perovskite-type RbNbO$_{3}$ in Amm2, No. 38
functional: the Wannier-Mott model (on r2SCAN's masses and permittivity)
radius of the exciton by the Wannier-Mott model: 4.1 Å
binding energy of the exciton by the Wannier-Mott model: 0.398 eV

K2MgSnTe4 in I-42m
functional: the Wannier-Mott model (on r2SCAN's masses and permittivity)
radius of the exciton by the Wannier-Mott model: 12.6 Å
binding energy of the exciton by the Wannier-Mott model: 0.091 eV

Lu2CdSe4 in Fd-3m
functional: the Wannier-Mott model (on r2SCAN's masses and permittivity)
radius of the exciton by the Wannier-Mott model: 27.7 Å
binding energy of the exciton by the Wannier-Mott model: 0.040 eV

RbSnP in P6$_{3}$mc, No. 186
functional: the Wannier-Mott model (on r2SCAN's masses and permittivity)
radius of the exciton by the Wannier-Mott model: 40.0 Å
binding energy of the exciton by the Wannier-Mott model: 0.023 eV

Zn$_{4}$Se$_{2}$I$_{3}$Br in Pmm2, No. 25
functional: the Wannier-Mott model (on r2SCAN's masses and permittivity)
radius of the exciton by the Wannier-Mott model: 15.2 Å
binding energy of the exciton by the Wannier-Mott model: 0.097 eV

CsCuIn$_{2}$S$_{4}$ in P$\bar{4}$m2, No. 115
functional: the Wannier-Mott model (on r2SCAN's masses and permittivity)
radius of the exciton by the Wannier-Mott model: 19.9 Å
binding energy of the exciton by the Wannier-Mott model: 0.060 eV

Li$_{2}$MgSnSe$_{4}$ in Pmn2$_{1}$, No. 31
functional: the Wannier-Mott model (on r2SCAN's masses and permittivity)
radius of the exciton by the Wannier-Mott model: 11.8 Å
binding energy of the exciton by the Wannier-Mott model: 0.127 eV

Ca2HgAs2 in Cmc21
functional: the Wannier-Mott model (on r2SCAN's masses and permittivity)
radius of the exciton by the Wannier-Mott model: 75.8 Å
binding energy of the exciton by the Wannier-Mott model: 0.009 eV

Hg2SiTe4 in I-4
functional: the Wannier-Mott model (on r2SCAN's masses and permittivity)
radius of the exciton by the Wannier-Mott model: 77.1 Å
binding energy of the exciton by the Wannier-Mott model: 0.008 eV

Cd3O2Cl2 in P21/c
functional: the Wannier-Mott model (on r2SCAN's masses and permittivity)
radius of the exciton by the Wannier-Mott model: 10.4 Å
binding energy of the exciton by the Wannier-Mott model: 0.167 eV

KSn$_{2}$I$_{5}$ in I4/mcm, No. 140
functional: the Wannier-Mott model (on r2SCAN's masses and permittivity)
radius of the exciton by the Wannier-Mott model: 11.0 Å
binding energy of the exciton by the Wannier-Mott model: 0.110 eV

chalcopyrite CuGaS2 in I-42d
functional: the Wannier-Mott model (on r2SCAN's masses and permittivity)
radius of the exciton by the Wannier-Mott model: 31.0 Å
binding energy of the exciton by the Wannier-Mott model: 0.031 eV

Li$_{4}$Zn$_{3}$BeN$_{4}$ in P$\bar{4}$3m, No. 215
functional: the Wannier-Mott model (on r2SCAN's masses and permittivity)
radius of the exciton by the Wannier-Mott model: 17.0 Å
binding energy of the exciton by the Wannier-Mott model: 0.075 eV

GaP
functional: the Wannier-Mott model (on r2SCAN's masses and permittivity)
radius of the exciton by the Wannier-Mott model: 60.3 Å
binding energy of the exciton by the Wannier-Mott model: 0.013 eV

Ag$_{2}$Te in Cmcm, No. 63
functional: the Wannier-Mott model (on r2SCAN's masses and permittivity)
radius of the exciton by the Wannier-Mott model: 36.3 Å
binding energy of the exciton by the Wannier-Mott model: 0.023 eV

TiNb$_{2}$ON$_{4}$ in Cmcm, No. 63
functional: the Wannier-Mott model (on r2SCAN's masses and permittivity)
radius of the exciton by the Wannier-Mott model: 13.2 Å
binding energy of the exciton by the Wannier-Mott model: 0.056 eV